{"compound": "O₃SiZn", "space_group": "Imm2", "system": "N substituting for O (NO) (site 3 of 4), 1 out of 30", "method": "BLYP", "remark": "doubtful: it includes the strain energy of another functional's geometry", "ΔE_sub [eV]": 4.1}